First-principles data

Q: What does CCSD(T) on pairs of molecules (with Hartree-Fock, MP2 and D4 for the rest) give for orthorhombic ClF₃ (Pnma)?
A: The coupled-cluster CCSD(T) lattice energy E_latt is 48.1 kJ/mol.